Computed values

crystal	system	functional	remark	kinetic energy of the slab (at 1.2 fs) [eV]	kinetic energy of the slab (at 7.1 fs) [eV]	kinetic energy of the slab (at 13.1 fs) [eV]	kinetic energy of the slab (at 19.2 fs) [eV]	kinetic energy of the slab (at 25.9 fs) [eV]	kinetic energy of the slab (at 34.1 fs) [eV]
H/Si(110) with one H atop every surface Si atom	one impact of a neutral 25 eV Ar atom, perpendicular incidence, path 1.30 Å from H lying 1.2 Å above the top and 1.31 Å from Si lying at the top itself, slab temperature 0 K, depths referenced to the highest host atom, positive downward	r2SCAN molecular dynamics	one trajectory, not a mean	0.00	0.00	0.10	0.74	0.85	2.87